Computed values

r²SCAN+rVV10 gives the band of the wag of H bonded to Ge and Si (mixed with the torsion of GeH2 bonded to Ge; one mode per cell) at the reacting site after the step Ge2H6(g) → Ge2H5* + H* (at neighbouring atoms of two dimers in one row (bare Si and bare Si)) on pristine Si(001)(2×1) (2.4 nm² cell) (remark: the product may have lower forms) a band composition (share of the assigned motion) of 56 %.

r²SCAN+rVV10 gives the band of the bend of OH bonded to Si (one mode per cell) at the reacting site after the step O-H* + GaMe3 → O-GaMe2* + CH4 on OH-terminated α-cristobalite SiO2(101) with 4.9 single Si-OH groups per nm² (1.6 nm² cell) (remark: the product may have lower forms) a band composition (share of the assigned motion) of 78 %.